Simulation summary

RuSiP3O11 (R-3c) by r²SCAN (remark: without LO-TO splitting) → highest optical phonon frequency at Γ 1319 cm^-1
FeSi-type AlPd by r²SCAN (remark: without LO-TO splitting) → highest optical phonon frequency at Γ 339 cm^-1
Mo4Lu2O15 (P2_1/c) by r²SCAN (remark: without LO-TO splitting) → highest optical phonon frequency at Γ 988 cm^-1
NaLiS (P4/nmm) by r²SCAN (remark: without LO-TO splitting) → highest optical phonon frequency at Γ 450 cm^-1
Ga2CuCaBa2F14 (C2/c) by r²SCAN (remark: without LO-TO splitting) → highest optical phonon frequency at Γ 562 cm^-1
WMo2O6 (P42/mnm) by r²SCAN+U (remark: without LO-TO splitting) → highest optical phonon frequency at Γ 819 cm^-1
Al3BC (P6_3/mmc) by r²SCAN (remark: without LO-TO splitting) → highest optical phonon frequency at Γ 850 cm^-1
kieserite-type CoSeO4·H2O by r²SCAN+U (remark: without LO-TO splitting) → highest optical phonon frequency at Γ 3331 cm^-1
Na2Fe(SO4)2·2H2O (P21/c) by r²SCAN+U (remark: without LO-TO splitting) → highest optical phonon frequency at Γ 3425 cm^-1
CdPb2Br6 (P-3) by r²SCAN+rVV10 (remark: without LO-TO splitting) → highest optical phonon frequency at Γ 142 cm^-1
MnNaAs (P4/nmm) by r²SCAN (remark: without LO-TO splitting) → highest optical phonon frequency at Γ 248 cm^-1
V2Mg3O8 (R-3m) by r²SCAN (remark: without LO-TO splitting) → highest optical phonon frequency at Γ 875 cm^-1
ZnP3 (Pmmn) by r²SCAN (remark: without LO-TO splitting) → highest optical phonon frequency at Γ 460 cm^-1
NiNaF3 (Pnma) by r²SCAN+U (remark: without LO-TO splitting) → highest optical phonon frequency at Γ 519 cm^-1
BOF (Cm) by r²SCAN+rVV10 (remark: without LO-TO splitting) → highest optical phonon frequency at Γ 1354 cm^-1
Mg2MnP2O8 (P2_1/c) by r²SCAN+U (remark: without LO-TO splitting) → highest optical phonon frequency at Γ 1130 cm^-1